HSE06 run on ZB GaAs, magnesium–indium complex (MgGa–InGa) finished: binding energy Eb ((In(Ga)–Mg(Ga))′ from In(Ga)× + Mg(Ga)′, > 0 is attractive) = -0.01 eV